First-principles data

DFT-r2SCAN gives avogadrite (potassium borofluoride) in #62 a c_v at 298 K of 0.858 kJ/(kg K).
r²SCAN+SOC gives free holes in Ca6TeSe5 in #12 a highest power factor normalised by the relaxation time at room temperature of 5.6 ×10¹⁰ W/(m K² s), a highest power factor normalised by the relaxation time at 600 K of 15 ×10¹⁰ W/(m K² s) and a highest power factor normalised by the relaxation time at 900 K of 24 ×10¹⁰ W/(m K² s).
HSE06+SOC predicts that TeSe2 in #4 has a ratio of electrical conductivity to relaxation time along the highest-conductivity axis at 600 K without doping of 4.4e-05 ×10¹⁸ per Ω m s, a ratio of electrical conductivity to relaxation time along the highest-conductivity axis at 900 K without doping of 0.0054 ×10¹⁸ per Ω m s, an undoped electrical conductivity over relaxation time along the second principal axis at 600 K of 3.8e-05 ×10¹⁸ per Ω m s, an undoped electrical conductivity over relaxation time along the second principal axis at 900 K of 0.0044 ×10¹⁸ per Ω m s, a relaxation-time-normalized conductivity at 600 K (undoped, third-highest principal value) of 2.9e-05 ×10¹⁸ per Ω m s and a relaxation-time-normalized conductivity at 900 K (undoped, third-highest principal value) of 0.0035 ×10¹⁸ per Ω m s.
DFT-r2SCAN predicts that olivine-type Mg2GeSe4 has an average phonon frequency of the Mg atoms of 205 1/cm, an average phonon frequency of the Ge atoms of 205 1/cm and an average phonon frequency of the Se atoms of 141 1/cm.
r²SCAN+rVV10 gives InGaSeS in #164 (at T = 300 K) a lattice contribution to the thermal conductivity of 14 W/m-K, a phonon thermal conductivity of the isotopically pure crystal of 14 W/m-K, a κ_ph with boundary scattering for 100 nm grains of 7.0 W/m-K, a phonon thermal diffusivity D_ph of 9.1 mm²/s, a volumetric specific heat at constant volume of 1.51 MJ/(m³ K) and a heat-capacity-weighted anharmonic linewidth-to-frequency ratio in percent of 0.57.
r²SCAN+rVV10 gives CaLaPS in #160 a one-dimensional rms displacement of Ca atoms at 298 K of 0.092 angstrom, a one-dimensional rms displacement of La atoms at 298 K of 0.079 angstrom, a one-dimensional rms displacement of P atoms at 298 K of 0.084 angstrom and a one-dimensional rms displacement of S atoms at 298 K of 0.090 angstrom.
HSE06+SOC predicts that Bi4Te3S3 in #160 has an intrinsic conductivity normalised by the relaxation time τ at room temperature of 0.46 ×10¹⁸ per Ω m s, an intrinsic conductivity normalised by the relaxation time τ at 600 K of 1.3 ×10¹⁸ per Ω m s and an intrinsic conductivity normalised by the relaxation time τ at 900 K of 2.2 ×10¹⁸ per Ω m s.
DFT-r2SCAN predicts that IrAsSe in #29 (at T = 600 K) has an intragrain lattice thermal conductivity along a for a grain size of 100 nm of 6.9 W/m-K, an intragranular κ_lat along the b axis (grain size 100 nm) of 6.3 W/m-K and an intragranular κ_lat along the c axis (grain size 100 nm) of 7.2 W/m-K.
DFT-r2SCAN gives Ca4PdO6 in #167 (at T = 600 K) a frequency below which phonons contribute 50% of κ_L in 100 nm grains of 92 1/cm and a frequency below which phonons contribute 90% of κ_L in 100 nm grains of 317 1/cm.
r²SCAN+SOC gives free holes in ceria (ceric oxide) a Seebeck coefficient S at room temperature and doping concentration 1e+18 cm⁻³ of 762 μV K⁻¹, a Seebeck coefficient S at room temperature and doping concentration 1e+19 cm⁻³ of 564 μV K⁻¹, a Seebeck coefficient S at room temperature and doping concentration 1e+20 cm⁻³ of 367 μV K⁻¹ and a Seebeck coefficient S at room temperature and doping concentration 1e+21 cm⁻³ of 180 μV K⁻¹.
DFT-r2SCAN gives rorisite (CaClF) in P4/nmm (at 600 K) a third-order anharmonic force in classically sampled thermal configurations as a percent of the harmonic force of 23, a percentage of the inverse lifetime of heat-carrying phonons due to four-phonon collisions of 22 and a percentage of κ_lat carried by phonon coherences of 19.
r²SCAN+rVV10 gives MgWO4 in C2/c (at 300 K) a third-order anharmonic force in classically sampled thermal configurations as a percent of the harmonic force of 14, a percentage of the inverse lifetime of heat-carrying phonons due to four-phonon collisions of 9 and a percentage of κ_lat carried by phonon coherences of 6.
HSE06+SOC gives electron carriers in AgGaSnTe4 in #82 a max. power factor/τ (Seebeck magnitude ≥ 100 μV/K, T = 300 K) of 2.5 ×10¹⁰ W/(m K² s) and a max. power factor/τ (Seebeck magnitude ≥ 100 μV/K, T = 600 K) of 17 ×10¹⁰ W/(m K² s).
r²SCAN+U gives Ni3Mo2O8(SeO3) in #2 a net magnetization of 0.35 μ_B/atom.
DFT-HSE06 gives SrBi2Te4 in #166 an electronic dielectric constant of 13.3, an index of refraction (n) of 3.65, an optical birefringence of 0.703, a below-bandgap Fresnel reflectance of 0.325 and an electronic polarizability volume of 48.1 Å³ per formula unit.
HSE06+SOC predicts that free holes in Sr2Ca3Sb4 in #14 has a Seebeck coefficient S at room temperature and doping concentration 1e+18 cm⁻³ of 504 μV K⁻¹, a Seebeck coefficient S at room temperature and doping concentration 1e+19 cm⁻³ of 310 μV K⁻¹, a Seebeck coefficient S at room temperature and doping concentration 1e+20 cm⁻³ of 143 μV K⁻¹ and a Seebeck coefficient S at room temperature and doping concentration 1e+21 cm⁻³ of 49 μV K⁻¹.
DFT-r2SCAN gives Nb3Ir in Pm-3n (at 600 K) (remark: metallic, and in good metals electrons carry most of the heat; by r2SCAN, their part is 24 W/(m K) at 300 K; the lattice part leaves out scattering by electrons, so may be too high) a lattice contribution to the thermal conductivity of 16 W/m-K, a phonon thermal conductivity of the isotopically pure crystal of 16 W/m-K, a κ_ph with boundary scattering for 100 nm grains of 12 W/m-K, a phonon thermal diffusivity D_ph of 6.8 mm²/s, a volumetric specific heat at constant volume of 2.39 MJ/(m³ K) and a heat-capacity-weighted anharmonic linewidth-to-frequency ratio in percent of 0.50.
DFT-r2SCAN predicts that AgCu2PSe4 in #121 has a hull distance of 0.0 meV/atom, a cohesive energy of 3.21 eV per atom and a mass per unit volume of 5.55 g/cm^3.
HSE06+SOC gives Ag2CdSnSe3S in Cm an intrinsic conductivity normalised by the relaxation time τ at 600 K of 0.0013 ×10¹⁸ per Ω m s and an intrinsic conductivity normalised by the relaxation time τ at 900 K of 0.037 ×10¹⁸ per Ω m s.
DFT-r2SCAN gives TmH2 in Fm-3m a (1/ρ)(dρ/dT) at room temperature of 0.40 % per K, a 77 K resistivity of 2.4 μΩ·cm, a 8 nm wire resistivity at room temperature along the best of three axes of 25 μΩ·cm, a current-weighted average electron MFP ⟨ℓ⟩ at room temperature of 10 nm, a Drude scattering time τ at room temperature of 13 fs and a κ_e (Wiedemann–Franz, 300 K) of 51 W/m-K.
r²SCAN+U gives ZnFeAlO4 in Imma a formation energy per atom of -2.33 eV per atom.
DFT-r2SCAN gives wurtz-stannite Li2CdSiS4 an electron Fröhlich coupling constant of 0.998, an electron polaron binding energy E_p of 42 meV, a polaron effective mass m*_p (electron) of 0.37 mₑ and an average LO phonon energy of 41 meV.
DFT-r2SCAN gives KScMo2O8 (potassium scandium double molybdate) in #164 (remark: without LO-TO splitting) an ω_max(Γ) of 986 1/cm.
r²SCAN+rVV10 gives MgGa2TeSe3 in #1 (at T = 600 K) a median mean free path of heat carriers of 40 nm, a median speed of heat-carrying phonons of 2.0 km/s and a median τ of heat-carrying phonons of 17 ps.
DFT-r2SCAN gives ZrNbO4 in #12 (remark: has imaginary modes) an electronic dielectric constant of 6.12, an index of refraction (n) of 2.47, an optical birefringence of 0.389, a below-bandgap Fresnel reflectance of 0.180, an electronic polarizability volume of 12.7 Å³ per formula unit and a highest polar longitudinal optical phonon frequency of 920 1/cm.
r²SCAN+U gives NiAs2O6 in P-31m (at 600 K) an intragrain lattice thermal conductivity along a for a grain size of 100 nm of 8.6 W/m-K, an intragranular κ_lat along the b axis (grain size 100 nm) of 8.6 W/m-K and an intragranular κ_lat along the c axis (grain size 100 nm) of 4.7 W/m-K.
DFT-r2SCAN predicts that NaGeTaO5 in #15 has a low-frequency dielectric constant of 37.6.
r²SCAN+SOC gives electron carriers in defect chalcopyrite zinc aluminum telluride a Seebeck coefficient S at T = 900 K and doping concentration 1e+18 cm⁻³ of -637 μV K⁻¹, a Seebeck coefficient S at T = 900 K and doping concentration 1e+19 cm⁻³ of -441 μV K⁻¹, a Seebeck coefficient S at T = 900 K and doping concentration 1e+20 cm⁻³ of -259 μV K⁻¹ and a Seebeck coefficient S at T = 900 K and doping concentration 1e+21 cm⁻³ of -119 μV K⁻¹.
DFT-r2SCAN gives ZrO2 (zirconium(IV) oxide) in #62 a vibrational Helmholtz free energy at 50 K of 71 meV/atom, a vibrational Helmholtz free energy at 100 K of 70 meV/atom, a vibrational Helmholtz free energy at 200 K of 63 meV/atom, a vibrational Helmholtz free energy at 298 K of 49 meV/atom, a vibrational Helmholtz free energy at 600 K of -29 meV/atom and a vibrational Helmholtz free energy at 1000 K of -187 meV/atom.
DFT-r2SCAN gives ZrVO4F in #12 an average phonon frequency of the Zr atoms of 213 1/cm, an average phonon frequency of the V atoms of 436 1/cm, an average phonon frequency of the O atoms of 433 1/cm and an average phonon frequency of the F atoms of 290 1/cm.
DFT-r2SCAN predicts that Si 2p core electrons in YIrSi in #62 (reference: silicon, in space group 227) has a Fermi-level-referenced binding energy (BE) of 98.84 eV, a BE shift of 0.05 eV, an initial-state contribution to the binding energy shift of 0.35 eV and a screening correction to the initial-state core-level shift of -0.30 eV.
DFT-r2SCAN predicts that TlSe-type KInS2 (at T = 300 K) has a phonon frequency below which 50% of the heat is carried of 58 1/cm and a phonon frequency below which 90% of the heat is carried of 127 1/cm.